First-principles data

Task: estimate the r2SCAN result for the recoil ejection of SiCl from the surface of reconstructed amorphous Si3N4 with NH2 and NH, plus 0.9 HCl per nm² (center-of-mass impulse on SiCl along the outward normal, with its Si atom 2.31 Å below the highest atom and 3 Si-N bonds to the substrate, cell area 1.16 nm², T = 0 K) (remark: a learned potential made the glass).
Answer: mean Si–N anchoring bond length, pre-kick 1.72 angstrom, intragroup Si-Cl bond length before the kick 2.08 angstrom, net Bader charge on the group before the kick 2.24 e, QTAIM charge of the kicked Si atom prior to the kick 3.03 e and mean Bader charge on the bonded N neighbors before the kick -2.11 e